Compound; Space group; Case; Method; Result
GaSe; -; sheet, +1% biaxial strain in its plane; DFT-PBEsol; "E_strain 1.379 meV/atom; mean in-plane stress (σxx + σyy)/2 (negative in compression) 0.844 N/m"
Ge9 Si2 Sn1; Cm; under uniaxial strain of +3% in the [010] direction; GFN1-xTB (tight binding); volume 24.7 A^3/atom